Calculated properties

compound; space group; case; functional; E_vac − E_F [eV]; experiment
niobium disulfide; P42/mnm; (001) surface plane, 8.2 Å slab; PBEsol; 4.79; -
zirconium nitride; P63/mmc; (10-10) surface plane, 5.5 Å slab; PBE; 3.45; ZrN (Fm-3m): work function 3.9 eV
EuS; Fm-3m; (110) surface, 12.1 Å film; PBEsol; 2.57; EuS (cubic, Fm-3m): work function 3.3 eV
SrCu2Ga; R-3m; (11-20) surface plane, 4.2 Å slab; revPBE+D3(BJ); 3.11; -
manganese bismuth; P63/mmc; (10-10) surface plane, 7.5 Å slab; PBE; 4.36; -
Ti2CuAl; Pmmm; (110) surface plane, 9.2 Å slab; PBEsol; 4.38; -
TiGeSi; F222; (110) surface, 6.3 Å film; PBE; 4.53; -
VWSi4; Cmmm; (010) surface plane, 11.7 Å slab; LDA; 4.49; -